Calculated properties

## tetragonal Au2AlGaS4 [I-4]
PET-OMat-S (machine-learned potential) results
remark: without LO-TO splitting
highest-frequency Γ mode without LO–TO splitting: 408 cm^-1